Computed values

r²SCAN ΔSCF on HSE06 geometries predicts that a Si atom (bonded to 4 Si at 2.36 to 2.53 Å; 4.2 Å from the defect's centre; 7.1 Å into the Si from the interface) at interstitial H (charge -1; 8.5 Å into the Si from the interface) in a stack of SiO2 on (111)-oriented Si (remark: atoms' shifts narrowly missed their lab check; one small model of the interface; the frozen core made Si's shifts 12% too large in test molecules) has a Si 2p XPS chemical shift from the mean binding energy inside the defect-free silicon of -0.76 eV.